First-principles data

crystal	symmetry	system	method	remark	result
sinoite (Si2N2O)	-	Pt_Si center, substitution level 1/16	PBEsol	doubtful: the cell isn't fully relaxed	computed widest gap near the Fermi level 2.308 eV; computed gap between filled and empty levels 0.611 eV
Sc4Hf3ZrN8	No. 166	P_N center (next to 2 Hf, 3 Sc and 1 Zr), substitution level 1/16	r2SCAN+SOC	-	density of states within about 0.4 eV of the Fermi level 0.231 states/eV per atom
InSb5Te9	No. 1	neutral v_Te center (site 3 of 9), simulation box of 30 atoms	rVV10	-	density of states within about 0.4 eV of the Fermi level 0.310 states/eV per atom
HP2-SiS2	-	Bi_Si center (site 1 of 3), substitution level 1/12	LAK	doubtful	net spin moment of the cell 0.333 μB; largest spin moment on one atom 0.086 μB
Li2PbGeCl6	No. 146	-	rVV10	doubtful: it includes the strain energy of another functional's geometry	energy of formation -1.5 eV per atom
(10-10)-oriented MgSc2B6 surface	No. 191	4.7 Å thick	vdW-DF-cx	-	density of states within about 0.2 eV of the Fermi level 0.472 states/eV per atom
Au2Ag4InSn3	No. 38	-	HSE06	doubtful: it includes the strain energy of another functional's geometry	energy of formation 0.0 eV per atom
(110)-oriented Ba3Rh surface	No. 63	12.2 Å thick	PBEsol	-	work function 2.4 eV